First-principles data

Within PBEsol on r²SCAN+rVV10 geometries, perovskite SrZrO3 with 2 In for Zr and 1 O vacancy in 8 formula units (lowest arrangement found, stress-free, space group Pm, pseudocubic axes a ≤ b ≤ c) (remark: this method missed its lab check) is found to have an optical permittivity along a of 4.46, an optical permittivity along b of 4.65 and an optical permittivity along c of 4.65. monoclinic (P21/c) ZrO2 with Si on 3.12% of the cation sites and Ce on 3.12% of the cation sites (stress-free, one quasi-random Zr30SiCeO64 cell) was studied in HSE06 on r²SCAN+rVV10 geometries (remark: not checked against measurements), where its energy relative to the polar Pca21 phase equals -62.3 meV per formula unit. Within LC-ωPBE-D3(BJ)/SMD//B3LYP-D4 with no outer waters, the aqueous conversion of [Fe(CH2N5)(OH)(H2O)4] (octahedral, quintet, ligand bound by 1 ring N) to [Fe(CH2N5)(OH)(H2O)3] (trigonal bipyramidal, quintet, ligand bound by 1 ring N) (balanced by liquid water; ligand, in any protonation state: 5-aminotetrazolate) (remark: not checked against measurements) is found to have a standard Gibbs energy change at 25 °C of -13.4 kJ/mol. Within r²SCAN+rVV10, a gain peak (mostly the rock of NH2 bonded to N) in the infrared difference spectrum (after less before, reacting groups only, field normal to the surface, 20 cm-1 line width) of the step N-MoF5* + N2H4 → N-MoF4(NHNH2)* + HF (earlier: MoF6 binds at N-H and loses F as HF; one surface proton had also moved) on β-Si₃N₄(0001) functionalized with NH₂ at 6.0/nm² and NH at 6.0/nm² (cell area 1.5 nm²) (remark: not checked against measurements; the product may have lower forms) is found to have an infrared intensity gained (per cell, as that of one line of the same height) of 28 km/mol. Within harmonic transition-state theory on r²SCAN+rVV10//rev-vdW-DF2, Ru(acac)2(CO)₂* -> Ru(CH₃C(O)CHC(CH₂)O)(acac)(CO)₂* + H* on Ru(10-15), Al precoverage 5.9 per nm² (1.69 nm² cell, acac: acetylacetonate) (remark: the same calculation in rev-vdW-DF2 missed its lab check on clean surfaces' barriers; may be too fast, as any rise to the separated fragments isn't counted) is found to have a log10 of the forward rate constant in s⁻¹ (200 °C) of 7.3, a log10 of the forward rate constant in s⁻¹ (300 °C) of 8.1, a log10 of the forward rate constant in s⁻¹ (400 °C) of 8.8 and a log10 of the reaction probability per collision from the gas (300 °C) of 0.0. S-site-doped 2H-MoS₂ (P63/mmc) with an atomic ratio Cl/(S + Cl) of 2.08% (7.7×10²⁰ cm⁻³) (no SOC, bulk layered, periodic neutral dopants at the undoped r2SCAN+rVV10 lattice constants, m site) was studied in r²SCAN on r²SCAN+rVV10 geometries (remark: not checked against measurements; another form is close in energy, and other methods may prefer it; other states lie between the host-like edges), where its calculated change in the band gap on doping (between the host-like band edges) equals -0.039 eV. Within PBEsol on rescaled r²SCAN geometries, S trapped at a vacancy of Ta in TaC (space group Fm-3m) (remark: not checked against measurements; the small cell strains the interstitial, raising its energy) is found to have a log10 of the vacancies per host atom needed to trap half of the S (100 °C) of -69.1, a log10 of the vacancies per host atom needed to trap half of the S (400 °C) of -38.6 and a log10 of the vacancies per host atom needed to trap half of the S (800 °C) of -24.4. tetragonal (P42/nmc) HfO2 with Ca on 6.25% of the cation sites and Ta on 12.5% of the cation sites (stress-free, one quasi-random Hf26Ta4Ca2O64 cell) was studied in r²SCAN+rVV10 (remark: the tetragonal cell is distorted, and is tetragonal only on average), where its effective coordination number of Ta equals 5.5, its mean bond length of Ta equals 1.976 Å, its effective coordination number of Hf equals 6.3, its mean bond length of Hf equals 2.119 Å, its effective coordination number of Ca equals 7.5 and its mean bond length of Ca equals 2.350 Å. Within PBEsol on HSE06 geometries, Ge on Zr's site next to Sc on Zr's site in monoclinic ZrO2 (space group P21/c) (charge 0, spin 1/2, about C1 symmetry, nucleus: Ge with 6 O at 1.86 to 2.02 Å, part of the defect, 1.86 Å from the atom with the most spin) (remark: a lower, rearranged state exists) is found to have a quadrupole coupling eQVzz/h of ⁷³Ge of 7.33 MHz and a net spin on the atom (in its Voronoi cell) of -0.004 electrons. Within r²SCAN, a Zr_La-V_O pair in hexagonal lanthanum oxide (ground-state structure at each charge state q) (remark: not checked against measurements) is found to have a relaxation volume (charge +3, Fermi level at the valence band top) of -2.5 Å³, a relaxation volume (charge +3, Fermi level at the conduction band bottom) of -1.6 Å³, a slope of the formation energy with tensile biaxial strain in the (001) plane (charge +3, Fermi level at the valence band top) of 230 meV/%, a slope of the formation energy with tensile strain under uniaxial stress along [100] (charge +3, Fermi level at the valence band top, minimum over orientations) of 43 meV/% and a slope of the formation energy with tensile strain under uniaxial stress along [100] (charge +3, Fermi level at the valence band top, maximum over orientations) of 45 meV/%. A B_Ga-Cd_Ga pair in gallium nitride (charge -1, C1 symmetry, local vibrational mode: the 3rd highest of 7) was studied in r²SCAN (remark: may lie within the host's longitudinal optical band), where its share of the mode's kinetic energy (on the defect's B) equals 0.21, its share of the mode's kinetic energy (on a nearby N, the higher in share of 2 such) equals 0.14, its share of the mode's kinetic energy (on an N 1.71 Å from the defect's B) equals 0.09, its share of the mode's kinetic energy (on an N 1.57 Å from the defect's B) equals 0.08, its share of the mode's kinetic energy (on an N 1.69 Å from the defect's B) equals 0.08 and its share of the mode's kinetic energy (on a nearby N, the lower in share of 2 such) equals 0.08. Within DD-PBE0 on HSE06 geometries, a V_Si center in tetragonal hafnium silicate (space group I4₁/amd, #141) (charge +2, spin 2, about Cs symmetry, nucleus: O with 1 O at 1.32 Å and 1 Hf at 2.27 Å, 6.44 Å from the atom with the most spin) (remark: a lower, rearranged state exists; the state is in doubt; the sign means little, as η is near 1) is found to have a quadrupole coupling eQVzz/h of ¹⁷O of 14.5 MHz. A Cl atom (in Cl3HTa; bonded to Ta; Cl-Ta 2.25 Å) of the adsorbed product of the step O-TaCl4* + SiH4 → O-TaHCl3* + SiH3Cl (earlier: TaCl5 binds at O-H and loses Cl as HCl) on α-cristobalite SiO2(101) with 4.9 single silanols per nm² (coverage 0.61 per nm²) was studied in HSE06 ΔSCF on r²SCAN+rVV10 geometries (remark: not checked against measurements; the product may have lower forms), where its core-level Cl 2p3/2 binding-energy shift (relative to Cl bonded to Ta in gaseous TaCl5, a mean over 5 such atoms) equals -0.28 eV. Within optB88-vdW on rev-vdW-DF2 geometries, an ordered monolayer of the amine C8H19N (R-NH2 → RNH2*, R = octyl) on clean aluminum (111) surface (1-molecule cell, 3.63 molecules/nm²) (remark: this kind of calculation missed its lab check; such changes were mostly too negative; noisy by about 0.05 eV; a thicker slab binds a little more weakly) is found to have a change in work function on coating of -2.39 eV. A Ga atom (with a share of the trapped electrons; neighbours O at 1.87, 1.95 and 1.96 Å; nearest metal In at 2.66 Å; 1.62 Å from the defect) at an O vacancy with one H 2.3 Å away (charge -1; as H on metal; the missing O was bonded to 1 In, 1 Ga and 1 Zn; the metals nearest to the vacant site are Ga at 1.6 Å, In at 1.8 Å, Zn at 2.6 Å, Zn at 2.9 Å and Ga at 3.4 Å) in amorphous In-Ga-Zn-O (In:Ga:Zn = 2:1:1) was studied in r²SCAN (remark: a learned potential made the glass; metals trap two of the electrons, and in HSE06 such forms are almost never as stable as charge +1), where its gain of s electrons in the atom's sphere (relative to the same atom without the defect) equals 0.11. Within r²SCAN, Ge on Si's site near the interface of HfO2/SiO2 on Si(001) (0.7 Å into the amorphous SiO2 from interface 2, the first interface of SiO2 with HfO2, at a site bonded to 4 O, Fermi level at the VBM of Si, against Ge and Si) (remark: one site in one model; includes a wider rearrangement of the stack; not converged with the cell's size; not checked against measurements) is found to have a formation energy (charge -1) of 4.00 eV and a formation energy (charge -2) of 3.41 eV. the ligand redistribution RhCl₃(g) + BBr₃(g) → RhBrCl₂(g) + BBr₂Cl(g) was studied in transition-state theory with Eckart tunneling on PBE0-D3(BJ)//ωB97X-D3(BJ) (remark: not checked against measurements; in ωB97M-V at 300 °C it's limited by collisions, so only an upper bound; a ground state's spin is unsure; a lower saddle may exist; overstated, as the saddle lies below the reactants), where its log10 of the rate constant in cm³ molecule⁻¹ s⁻¹ (100 °C, high-pressure limit) equals -9.7, its log10 of the rate constant in cm³ molecule⁻¹ s⁻¹ (200 °C, high-pressure limit) equals -9.6, its log10 of the rate constant in cm³ molecule⁻¹ s⁻¹ (300 °C, high-pressure limit) equals -9.6 and its log10 of the rate constant in cm³ molecule⁻¹ s⁻¹ (400 °C, high-pressure limit) equals -9.6. pyridine adsorbed on hydroxylated tetragonal SrTiO3(001), SrO-ended, with 3.3 OH that bridge two Sr and 3.3 lattice OH per nm² (undissociated, 0.83 molecules/nm²) was studied in r²SCAN+rVV10 (remark: the real surface's reconstruction is left out; the surface is metastable, as it has a lower form), where its deformation energy of the surface equals 0.11 eV, its deformation energy of the adsorbate equals 0.02 eV, its interaction energy of the deformed adsorbate and surface equals -0.95 eV and its nonlocal dispersion term of the adsorption energy equals -0.30 eV. Within HSE06 on r²SCAN geometries, an O atom (bonded to 1 In, 1 Ga and 2 Zn; 3.01 Å from the defect) at interstitial H (charge -1; as a hydroxyl; nearest metals Zn at 2.4 Å, Zn at 2.5 Å, Zn at 2.6 Å, Zn at 2.7 Å and In at 2.8 Å) in amorphous In-Ga-Zn-O (In:Ga:Zn = 1:1:2) (remark: such values missed their lab check; a learned potential made the glass; it may ionize in a larger cell; metals trap two of the electrons, and in HSE06 such forms are almost never as stable as charge +1; the sign means little, as η is near 1) is found to have a quadrupole coupling C_Q of ¹⁷O of -2.25 MHz. Al on Zn's site with added H near the interface of amorphous Al2O3 on ZnO(11-20) (2.3 Å from interface 1 on the ZnO side) was studied in HISS (remark: one site in one model; not checked against measurements), where its binding energy (positive if bound) relative to a free H atom (Fermi level at the VBM of ZnO) equals 4.90 eV, its binding energy (positive if bound) relative to a free H atom (Fermi level at mid-gap of ZnO) equals 3.18 eV and its binding energy (positive if bound) relative to a free H atom (Fermi level at the CBM of ZnO) equals 1.46 eV. Within ωB97M-V/SMD//B3LYP-D4 with no outer waters, the aqueous conversion of [As(C2H4NO2)2(OH)] (seesaw, singlet, ligand bound by 2 amine N and 1 carboxyl O) to [AsO(C2H4NO2)(C2H5NO2)] (seesaw, singlet, ligand bound by 1 amine N and 2 carboxyl O, protonated at amine N) (balanced by liquid water; ligand, in any protonation state: glycinate) (remark: not checked against measurements) is found to have a standard Gibbs energy change at 25 °C of -6.5 kJ/mol. Within RPBE ΔSCF on r²SCAN+rVV10 geometries, a surface Co atom (bonded to 9 Co, and to I of the adsorbate; 0.1 Å above the adsorbate-free surface's top heavy atom; one of 2 alike) beside intact adsorbed EtI on bare Co(0001) (coverage 1.19 per nm²) (remark: its lab check passed, but had no case like this; its calibration, in a metal, may not carry over; at best metastable, as a reacted form is lower; about the mean of a spin-split line) is found to have a core-level Co 2p3/2 binding energy (from the Fermi level, calibrated to one measured line) of 778.12 eV. Within HSE06 ΔSCF, an N atom (bonded to 2 Si at 1.72 to 1.77 Å and 1 Ga at 1.97 Å; 0.0 Å from the defect's centre; 1.3 Å into the amorphous Si3N4 from the interface at the Ga face (0001) of GaN) at an N dangling bond (backed by two Si and one Ga) (charge -1; 1.3 Å into the amorphous Si3N4 from the interface at the Ga face (0001) of GaN) in a stack of Si₃N₄/GaN structure with polar interfaces (remark: atoms' shifts narrowly missed their lab check; one small model of the interface) is found to have a core-level N 1s binding-energy shift (relative to the same atom without the defect) of -2.09 eV. Within r²SCAN, Rh on Ti's site in Ti2N (space group P42/mnm) (remark: not checked against measurements) is found to have a solution energy (against bulk Rh and bulk Ti) of 2.11 eV. Within PBEsol, cubic indium arsenide (space group F-43m, #216) ((111) biaxial tension, equal in-plane strains, zero out-of-plane normal stress) is found to have a mean in-plane true stress (at 0.8% biaxial strain) of 0.89 GPa, a mean in-plane true stress (at 2% biaxial strain) of 2.14 GPa, a mean in-plane true stress (at 4% biaxial strain) of 4.00 GPa, a mean in-plane true stress (at 6% biaxial strain) of 5.54 GPa, a mean in-plane true stress (at 8% biaxial strain) of 6.77 GPa and a mean in-plane true stress (at 10% biaxial strain) of 7.74 GPa. Solute Os atoms in tetragonal copper dialuminide (space group I4/mcm, #140) (chemical potentials bounded by the elemental phases or spontaneous vacancy formation, competing compounds not considered) was studied in RPBE on r²SCAN geometries (remark: the same calculation in r2SCAN missed its lab check), where its equilibrium activation energy of diffusion by Al vacancies, from its most stable site (Cu-rich) equals 2.83 eV and its equilibrium activation energy of diffusion by Al vacancies, from its most stable site (Al-rich) equals 3.74 eV. Within r²SCAN+rVV10, a wurtzite AlN(0001) film sandwiched between two Ni(001) electrodes under short-circuit boundary conditions (tFE = 8 cation layers, Ni (FCC) strained to match the FE, single domain, abrupt metal/FE interfaces) (remark: the same calculation in HSE06 missed its lab check; the electrode is strained by up to 5.8%) is found to have an electron barrier (interface that the polarization points away from) of 2.98 eV, an electron barrier (interface that the polarization points toward) of 3.09 eV, a hole barrier (interface that the polarization points away from) of 1.95 eV and a hole barrier (interface that the polarization points toward) of 1.84 eV. Mn on C's site in 4H-SiC (4H polytype, quasi-cubic (k) C site, charge +1, 2 unpaired electrons, Mn relaxed off the site, like an interstitial beside a vacancy, no free-carrier scattering, averaged over directions) was studied in r²SCAN + T-matrix and Boltzmann transport (remark: this method missed its lab check on dopants that give free carriers; the defect's scattering is probably a little low; leaves out scattering by the defect's spin or reorientation), where its threshold defect concentration (lowering the lattice thermal conductivity at 300 K by 10%) equals 2.1e+18 cm⁻³ and its threshold defect concentration (lowering the lattice thermal conductivity at 300 K by 50%) equals 4.3e+19 cm⁻³. A V_W-Hᵢ pair in 2H-tungsten diselenide (space group P6₃/mmc, #194) (2H polytype, at the measured lattice, charge +1, atom: Se with 1 H at 1.49 Å and 2 W at 2.56 Å, 1.5 Å from the defect) was studied in r²SCAN ΔSCF (remark: such values missed their lab check, which had only other elements; the ground state's spin is unsure), where its initial-state part of the Se 3d shift (relative to the perfect crystal) equals 0.78 eV. Within ωB97M-V//ωB97X-D3(BJ), the gas-phase abstraction Rh(MeCp)(chd) + Cl → Rh(cyclo[CH2CHCHCHCHCH])(MeCp) + HCl (chd: 1,3-cyclohexadiene) (remark: this method missed its lab check on transition metals' reaction enthalpies) is found to have a reaction enthalpy at 298 K of -93.0 kJ/mol, a Gibbs energy of reaction at 100 °C and 1 bar of -106.4 kJ/mol, a Gibbs energy of reaction at 200 °C and 1 bar of -110.1 kJ/mol, a Gibbs energy of reaction at 300 °C and 1 bar of -113.8 kJ/mol and a Gibbs energy of reaction at 400 °C and 1 bar of -117.4 kJ/mol. Within r²SCAN-D4//ωB97X-D3(BJ), the gas-phase ion-pair formation e⁻ + Sn(iPr)(NMe2)3 → Sn(iPr)(NMe2)2⁻ + NMe2⁺ (rearranged) + e⁻ (remark: not checked against measurements) is found to have a thermochemical threshold energy at 0 K of 6.20 eV. aqueous-phase scission of the gallium–antimony bond in GaCl₂(H₂O)-SbH₂ (a molecular model for GaSb) by the OH⁻ ion (explicit solvation by 3 extra waters, 1 molar etchant, hydrolytic mechanism) was studied in ωB97M-V/SMD//B3LYP-D4 (remark: this method missed its lab check; the change with temperature is unreliable; the metal has fewer neighbors than in many solids, so may react far more easily than its film; the metal may hold too few waters; ωB97M-V's barriers on metals are below measured ones), where its Gibbs energy barrier at 80 °C (largest rise from the reactants or any minimum reached first) equals 99.9 kJ/mol and its log10 of the Eyring rate per bond in s⁻¹ (80 °C, 1 mol/L of etchant) equals -1.9.